Simulation summary

Compound, Symmetry, Method, Result
Y3Rh9Si2Sb3, "P-62m, hexagonal", r2SCAN, n(Sb 5s) per atom summed over filled states 1.5; centroid of the occupied Sb 5s PDOS (EF = 0) -10.68 eV; n(Sb 5p) per atom summed over filled states 3.2; centroid of the occupied Sb 5p PDOS (EF = 0) -4.62 eV
Ta4NbS8, P63/mmc, r2SCAN, N(EF) with SOC 0.29 per eV per atom; binding energy per atom relative to free atoms (SOC included) 5.88 eV/atom
Cs2YbIBrCl2, "I4mm, tetragonal", r2SCAN+rVV10, minimum Yb–Cl interatomic distance 2.70 Å; minimum Yb–Br interatomic distance 2.85 Å; minimum Yb–I interatomic distance 3.13 Å; minimum Cs–Cl interatomic distance 3.62 Å
YSc3S4, "Cmmm, orthorhombic", r2SCAN, unscreened Drude plasma frequency ħω_p 6.23 eV; lowest of the three principal unscreened plasma energies 6.17 eV; lowest plasmon frequency 2.85 eV; above-plasmon transparency window width 0.00 eV; −ε′/ε″ (633 nm) 3.1; total solar absorptance of an opaque surface 26 %
Ba2NpMoO6, "C2/m, monoclinic", r2SCAN+U shifted to the HSE06 gap, zero-frequency electronic refractive index 2.33; high-frequency relative permittivity 5.42; optical constant n at 589 nm 2.71; Δn(λ → ∞) 0.144; 589 nm birefringence 0.416; direct absorption onset at α = 1 μm⁻¹ 1.72 eV
Sc4InN2S, P-6m2, r2SCAN, "CIELAB lightness L* 69; colour parameter a* 1; b* value 3; CIE 1976 a,b chroma 3"
TlSe-type InGaTe2, "I4/mcm, tetragonal", r2SCAN+rVV10, volume-normalized absorption cross section of a small nanosphere in water (400–700 nm) 6.1 μm²/μm³; volume-normalized absorption cross section of a small nanosphere in water (700–1350 nm) 1.0 μm²/μm³
Sr2Cu4AgSb3, "P-4m2, tetragonal", r2SCAN, 450 nm reflectance 47 %; 550 nm reflectance 40 %; 633 nm reflectance 47 %; 650 nm reflectance 46 %
BaTh2S5, "P21/c, monoclinic", r2SCAN+rVV10, "b-axis hole mass mh,b 0.72 m₀; m*h (13° off [101]) 1.0 m₀; effective mass of holes at 22° to the a-axis 1.3 m₀"
ScCu2As2, P-3m1, r2SCAN, calculated E_gap 0.00 eV
Bi2ZnVO6, Cm, r2SCAN+U, average net Bader charge per Bi atom 1.93 e; average net Bader charge per Zn atom 1.35 e; average net Bader charge per V atom 2.13 e; average net Bader charge per O atom -1.22 e
Zr9Nb4O3, "P63/mmc, hexagonal", r2SCAN, interband ε2 at 0.5 eV 83; interband ε2 at 0.75 eV 61; interband ε2 at 1 eV 46; interband ε2 at 1.25 eV 34; interband ε2 at 1.5 eV 34; interband ε2 at 2 eV 26